HSE06 on r2SCAN geometries run on amorphous form of InGaZnO4, Zn atom (bonded to 4 O; 3.39 Å from the defect) at an O vacancy holding one H (charge -1; as H on metal; the missing O was bonded to 2 Ga and 1 Zn; nearest metals Ga at 1.9 Å, Zn at 2.1 Å, Ga at 2.7 Å, Ga at 3.1 Å and Zn at 3.4 Å) (remark: such values missed their lab check; a learned potential made the glass; it may ionize in a larger cell; metals trap two of the electrons, and in HSE06 such forms are almost never as stable as charge +1) finished: ⁶⁷Zn quadrupolar coupling constant C_Q = 26.6 MHz